Within r2SCAN, a Zn atom (bonded to 5 O; to 4 O without the defect; 2.05 Å from the defect) at an O vacancy holding one H (charge +1; as H on metal; the missing O was bonded to 2 In and 2 Zn; nearest metals Zn at 2.0 Å, In at 2.1 Å, In at 2.1 Å, Ga at 3.7 Å and Ga at 3.7 Å) in amorphous In-Ga-Zn oxide (In:Ga:Zn = 5:1:6) (remark: not checked against measurements; a learned potential made the glass; includes a lasting rearrangement of the glass; without the cell's charged background, about 0.2 eV higher per unit of positive charge; with the core hole its sign may differ) is found to have an initial-state zinc 1s core-electron binding energy minus its mean value in the film without defects of 0.07 eV and an initial-state chemical shift of the Zn 1s XPS binding energy from the same atom's defect-free value of 0.15 eV.
Within RPBE ΔSCF on r2SCAN+rVV10 geometries, a surface Mo atom (bonded to 2 O and 10 Mo, and to N of the adsorbate; 1.0 Å below the adsorbate-free surface's top heavy atom) beside reacted Hf(NEtMe)4 (split into C9H24HfN3 (on Mo and O) and C3H8N (on Mo)) on Mo(110)-(2×1) with 0.5 ML of O in threefold hollow sites (areal coverage of 0.55 per square nanometer) (remark: its lab check passed, but had no case like this; other products may be lower) is found to have a Mo 3d5/2 core-level binding energy (CLBE, Fermi-level reference, aligned to one measured peak) of 228.34 eV and a ΔEB(Mo 3d5/2) relative to the substrate line of 0.44 eV.
Ti_In-Si_In in bixbyite In2O3 (charge +2, C1 symmetry, local vibrational mode: the 5th highest of 5 found about its light atoms) was studied in r2SCAN, where its squared amplitude of the normalized mass-weighted eigenvector on a Ti atom close to the defect equals 0.03.
Within TASK, C on O's site with added H near the interface of amorphous Al2O3 on amorphous InGaZn4O7 (6.6 Å into the amorphous InGaZn4O7 from interface 1) (remark: one site in one model; a metastable level in HSE06; the glass itself may hold the carrier; includes a wider rearrangement of the stack; the same calculation in HSE06 missed its lab check) is found to have a defect level (+4/+3) above EV of a-InGaZn4O7 of 0.50 eV.
interstitially incorporated La in amorphous GeO2 (energetically preferred site of each cell, arithmetic mean over cells) was studied in HSE06 on r2SCAN geometries (remark: not checked against measurements; a learned potential made the glass; charge or spin leaves the guest in some cells), where its charge-state transition level (1+/0) referenced to the VBM equals 4.78 eV.
Within transition-state theory on RPBE with r2SCAN+rVV10's prefactor, a lone Zr adatom on stepped Cu(111) at the B step (triangular microfacet) (remark: the same calculation in r2SCAN+rVV10 missed its lab check on barriers; the adatom is metastable, as it's lower once it enters or rearranges the surface; the prefactor is assumed, and may be tenfold off; only a scale, as the barrier is under 3 kT) is found to have a kex,down per path (T = 25 °C) of 7.3e+11 s⁻¹, a kex,down per path (T = 100 °C) of 8.8e+11 s⁻¹, a kex,down per path (T = 250 °C) of 1.1e+12 s⁻¹ and a kex,down per path (T = 400 °C) of 1.2e+12 s⁻¹.
An O atom (bonded to 2 Ga and 1 Zn at 1.82 to 1.99 Å) (the lower in coupling of 2 such) in amorphous ternary oxide containing gallium and zinc in a mole ratio of 5 to 1 (quenched, defect-free, sample ID 3) was studied in r2SCAN (remark: such values missed their lab check; a learned potential made the glass), where its oxygen-17 quadrupolar coupling C_Q equals 5.73 MHz and its EFG asymmetry parameter η equals 0.46.
Within r2SCAN on HSE06 geometries, Zr_Hf-Zr_Hf in m-HfO2 (charge -1, spin 1/2, about C1 symmetry, nucleus: O with 2 Hf at 2.11 to 2.25 Å and 2 Zr at 2.15 to 2.21 Å, 2.21 Å from the atom with the most spin) is found to have a ¹⁷O quadrupolar coupling constant CQ of 0.34 MHz and a net unpaired spin inside the atomic Voronoi polyhedron of 0.071 electrons.
The point defect Au_Al in alpha-Al2O3 (charge -1, spin 1/2, about C1 symmetry, nucleus: O with 3 Al at 1.77 to 1.88 Å and 1 Au at 2.15 Å, 2.15 Å from the atom with the most spin) was studied in r2SCAN on HSE06 geometries (remark: in a test radical the isotropic part was over 25% off the all-electron value), where its ¹⁷O hyperfine coupling (Axx + Ayy + Azz)/3 equals 6.84 MHz and its A_dip(¹⁷O) (A∥ = A_iso + 2A_dip) equals 1.23 MHz.
Within PBE0-D3(BJ)//ωB97X-D3(BJ), the gas-phase dissociative electron attachment e⁻ + Fe(dmbd)(CO)3 → Fe(dmbd)(CO)2⁻ + CO (dmbd: 2,3-dimethylbutadiene) (remark: not checked against measurements; the double hybrid and the other functionals disagree) is found to have a 0 K thermochemical threshold energy of 0.25 eV.
A Zn atom (bonded to 4 O; 3.55 Å from the defect) at an O vacancy with one H 3.6 Å away (charge -1; as H on metal; the missing O was bonded to 2 In and 2 Zn; the metals nearest to the vacant site are In at 1.8 Å, In at 2.1 Å, Zn at 2.3 Å, Zn at 2.4 Å and In at 3.5 Å) in amorphous In-Ga-Zn-O (In:Ga:Zn = 1:1:4) was studied in r2SCAN (remark: not checked against measurements; a learned potential made the glass; it may ionize in a larger cell; metals trap two of the electrons, and in HSE06 such forms are almost never as stable as charge +1; without the cell's charged background, about 0.2 eV higher per unit of positive charge; with the core hole its sign may differ), where its initial-state zinc 1s core-electron binding energy minus its mean value in the film without defects equals -0.51 eV and its initial-state chemical shift of the Zn 1s XPS binding energy from the same atom's defect-free value equals 0.04 eV.
A Co atom (bonded to 4 C and Co) of intact adsorbed Co2(CO)8 on clean CoSi2(111) surface with Si–Co–Si trilayer termination (areal coverage of 0.91 per square nanometer) was studied in RPBE ΔSCF on r2SCAN+rVV10 geometries (remark: its lab check passed, but had no case like this; its calibration, in a metal, may not carry over; at best metastable, as a reacted form is lower; a charge-transfer final state, so the main line may lie higher; less sure for a transition metal in a compound), where its Co 2p3/2 core-level binding energy (CLBE, Fermi-level reference, aligned to one measured peak) equals 780.41 eV.